Computed values

formula; symmetry; system; theory; remark; result
CH3N adsorbed on the Si-terminated TaSi2(10-12) surface; -; -; optB88-vdW//rev-vdW-DF2; the same calculation in rev-vdW-DF2 missed its lab check; formation energy (against CH4(g), NH3(g) and H2(g)) -0.36 eV
indium gallium oxide (amorphous, 1 In per 1 Ga); -; Ga atom (bonded to 5 O at 1.88 to 1.94 Å), undefected host, quenched structure no. 3; HSE06 on r2SCAN geometries; "such values missed their lab check; a learned potential made the glass"; quadrupole coupling C_Q of ⁷¹Ga 9.4 MHz
bare Cu(111); -; "reaction [I]* + Hf(NMe2)4 → NMe2* + [I]Hf(NMe2)3 (Hf(NMe2)4 = tetrakis(dimethylamido)hafnium) at a full inhibitor layer of iodoethane (bound by EtI → C2H5* + I*; 2.7 per nm²), less one molecule per cell,, 1.48 nm² cell"; r2SCAN+rVV10; -; "Bader charge of the reacting Cu atom at the transition state 0.22 e; Bader charge of the reacting I atom at the transition state -0.52 e; Bader charge of the reacting Hf atom at the transition state 2.31 e; Bader charge of the reacting N atom at the transition state -1.09 e"
α-cristobalite SiO2(101) with 4.9 single silanols per nm²; -; "reaction O-Hf(NEtMe)3* + AcOH → O-Hf(NEtMe)2(OAc)* + HNEtMe (co-reactant's ligand exchange; following O-H* + Hf(NEtMe)4 → O-Hf(NEtMe)3* + HNEtMe; the grafted Hf is bonded to one O and one OH of the surface), 1.63 nm² cell"; HSE06-D3(BJ)//r2SCAN+rVV10; "not checked against measurements; includes a rearrangement after desorption; other bonds change too"; desorption energy of the gaseous product -0.22 eV
wurtzite GaN; P63mc; B on Ga's site next to Mg on Ga's site, charge -1, C1 symmetry, atom: the defect's B, with 4 N as neighbours; DFT (r2SCAN); -; "single-atom (Einstein) wavenumber (stiffest axis, with all other atoms held) 685 cm-1; single-atom (Einstein) wavenumber (middle axis, with all other atoms held) 597 cm-1; single-atom (Einstein) wavenumber (softest axis, with all other atoms held) 583 cm-1"
Mo(CH3)Cl3 adsorbate on Mo(110); -; -; rev-vdW-DF2; a bond is so stretched that an adsorbate may be little more than its pieces; longest Mo-Cl bond length within the adsorbate 2.42 Å
L12 Al3Sc Σ5 (310)[001] STGB containing Ti substituted for Al; -; solute coverage of 0.95 nm⁻²; DFT (r2SCAN); -; "shortest Ti-Al distance 2.63 Å; shortest Ti-Sc distance 3.09 Å; expansion normal to the boundary, relative to the clean one 0.01 Å"
coincidence interface of Al3Sc(111) with N-terminated TiN(111); -; 1:4 coincidence cell, rotation angle 0°, TiN strained by -3.4% and -3.4%; DFT (PBEsol); "the same calculation in r2SCAN missed its lab check; an idealized interface; the partner is strained, as a thick film wouldn't be; the parted face is only metastable"; work of adhesion 5.29 J/m²